Computed values

B2GP-PLYP-D3(BJ)//ωB97X-D3(BJ) run on the gas-phase dissociative electron attachment e⁻ + InH2(NHMe) → InH(NHMe) + H⁻ (remark: not checked against measurements) finished: thermochemical reaction threshold ΔE(0 K) = 2.46 eV
r2SCAN+rVV10 run on (0001) surface of ruthenium carrying 6.0 Cl per nm² on the terrace, etch step *RuCl + *Cl → RuCl2(g) (the Ru is an adatom, and takes Cl from the terrace), lateral cell area of 1.01 nm² finished: interatomic Ru-Cl distance in the activated complex (bond made by the reaction) = 2.54 Å, Ru-Cl interatomic distance at the saddle point, shorter of two bonds the reaction breaks = 2.90 Å, Ru-Cl distance at the transition state, a bond that the reaction breaks, longer of two = 3.38 Å, lower bound on the imaginary frequency of the transition state = 73 cm-1
r2SCAN-D4/SMD//B3LYP-D4 run on the aqueous oxidation of the Si-H bond of Si(GeH3)2(SiH3)-H (a cluster model of SiGe) by H2O2, 3 further explicit waters, etchant at 1 mol/L, an alternative to the lowest path found, one-step oxidation (remark: this method missed its lab check) finished: Δ‡G at 25 °C (greatest increase from the reactants or any preceding local minimum) = 98.0 kJ mol⁻¹
r2SCAN with semicore states run on amorphous In-Ga oxide (In:Ga = 1:1), Ga atom (bonded to 4 O at 1.84 to 1.90 Å), defect-free, quenched sample 4 (remark: such values missed their lab check; a learned potential made the glass; the sign means little, as η is near 1) finished: ⁷¹Ga C_Q = 7.5 MHz
r2SCAN+rVV10 run on boron-doped amorphous silica (4 B per 15 Si, Si₃₀B₈O₇₂ supercell), reaction Si-O + HF → Si-F + H-O of one molecule with one Si-O bond, before the molecule approaches to attack Si with 4 O neighbours, at one 1.63 Å bond chosen for a low-lying transition state, the departing O joined to 2 Si at 133° to the bond (remark: the glass is a bond-switching model) finished: net Bader charge of the silicon atom under attack = 3.27 e, Bader charge on the leaving O atom = -1.62 e
RPBE on r2SCAN+rVV10 geometries run on one Mo atom on free-standing graphene with a single C vacancy, at 2% biaxial tension (remark: the same calculation in r2SCAN+rVV10 missed its lab check) finished: binding energy at the most stable site, relative to the free atom (positive = bound) = 7.18 eV, energy at the penetration transition state, referenced to the free atom = -3.30 eV, most favourable site energy, adatom on the perfect sheet taken as zero = -7.30 eV, energy difference between the penetration transition state and an adatom on the pristine sheet, positive if the transition state is higher = -3.41 eV
ωB97M-V with measured sublimation enthalpies and rev-vdW-DF2's formation energy of the solid run on reaction 9 Cu(P(CH3)3)Cp(g) + 13 [Al(CH3)2Cl]2(g) → Cu9Al4(s) + 9 AlCp(g) + 13 Al(CH3)Cl2(g) + 9 P(CH3)3(g) + 39 CH3(g) (remark: this method missed its lab check) finished: heat of reaction at 298 K (ΔH) = 88.89 eV
rev-vdW-DF2 run on Al(NMe2)3 adsorbed on bare NiAl(110), coverage 1.08 per nm², intact finished: shortest bond from adsorbate Al to surface Ni = 2.38 Å
ωB97M-V//ωB97X-D3(BJ) run on gas-phase insertion Pt(CH3)3Cp + SiH2 → Pt(SiH2CH3)(CH3)2Cp (remark: this method missed its lab check on transition metals' reaction enthalpies) finished: ΔH of reaction at 298 K = -349.1 kJ mol⁻¹, ΔGr at 1 bar and 100 °C = -283.7 kJ mol⁻¹, ΔGr at 1 bar and 200 °C = -266.2 kJ mol⁻¹, ΔGr at 1 bar and 300 °C = -248.7 kJ mol⁻¹, ΔGr at 1 bar and 400 °C = -231.4 kJ mol⁻¹
DD-r2SCAN run on wurtzite AlN (P63mc), interstitial N next to interstitial N, in its lowest form at each charge (remark: not checked against measurements) finished: (+/2+) double donor level above the valence band = 2.47 eV, pressure coefficient of ε(+2/+1) − EV = 0 meV/GPa, pressure coefficient of EC − ε(+2/+1) = 44 meV/GPa
scalar-relativistic ωB97M-V run on cobalt–zinc neutral-atom pair in isolation, lowest-energy state found, with respect to the isolated atoms (remark: not checked against measurements) finished: V(r = 2 Å) = 0.813 eV, V(r = 2.2 Å) = 0.191 eV
HSE06//r2SCAN+rVV10 run on a rearranged form of amorphous SiO2 with F, after adsorbing 2.8 HF per nm², 1.45 nm² cell (remark: a rebuilt layer, which a real surface needn't reach; one patch of a glass that a learned potential made) finished: valence band edge of the top half of the slab, referenced to the vacuum level = -9.33 eV, conduction band minimum of the slab's upper half relative to vacuum = -1.78 eV
HSE06 ΔSCF on r2SCAN geometries run on 4H-SiC, P_Si-V_C, 4H polytype, charge -1, on the C site with 4 Si at 1.89 Å and the Si site with 4 C at 1.89 to 1.90 Å, atom: P with 3 C at 1.86 to 1.88 Å, part of the defect (remark: such values missed their lab check, which had only other elements) finished: P 2p binding energy minus that of phosphorus substituting for silicon in charge state +1 = -2.56 eV
transition-state theory on rev-vdW-DF2//r2SCAN+rVV10 (no better than guessing on published processes) run on bare TiN(100) versus amorphous SiO₂ with 4.1 OH per nm², initial uptake of (2,4-dimethylpentadienyl)(ethylcyclopentadienyl)ruthenium after the inhibitor bis(dimethylamino)dimethylsilane (100 Pa; a full layer wherever it stays), precursor partial pressure 10 Pa (remark: this method missed its lab check on sticking probabilities; first steps on ideal surfaces, not a film's selectivity; one patch of a glass that a learned potential made; the limits are for a further step that takes 1 s or no time; the slab has a lower form; this approach missed its lab check on selectivity; uptake on SiO2 is rough; uptake on TiN(100) may be too low) finished: lower limit of lg(r_TiN(100)/r_SiO₂) at 150 °C = 9.6, lower limit of lg(r_TiN(100)/r_SiO₂) at 250 °C = 5.1, upper bound of the log10 uptake-rate ratio of TiN(100) to SiO₂ at 150 °C = 12.9, upper bound of the log10 uptake-rate ratio of TiN(100) to SiO₂ at 250 °C = 9.2
r2SCAN run on zinc blende Si₀.₅Ge₀.₅, C_Si-V_Si, atomically ordered alloy, net magnetization 0 μB/cell (q = 0), 1 μB/cell (q = -1) (remark: the same atoms are lower as another defect; the spin is unsure; the carrier changes its orbital on the way; from an extrapolated curve; such barriers missed their lab check, and real ones can be far lower) finished: Eb,n (classical, CC diagram, q = 0 before capture) = 1.04 eV
harmonic transition-state theory on optB88-vdW//rev-vdW-DF2 run on reaction SiH2Cl2* → SiH2Cl* + Cl* on Co/Si-terminated CoSi(100) precovered with 8.5 Cl per nm², simulation cell of 1.17 nm² in the surface plane (remark: the same calculation in rev-vdW-DF2 missed its lab check on clean surfaces' barriers; the surface itself rearranges; it may split as it lands; the layer rearranges into a higher form than its reference, and a lower one may exist) finished: decadic logarithm of the forward rate coefficient in s⁻¹ at 200 °C = -24.8, decadic logarithm of the forward rate coefficient in s⁻¹ at 300 °C = -18.7, decadic logarithm of the forward rate coefficient in s⁻¹ at 400 °C = -14.4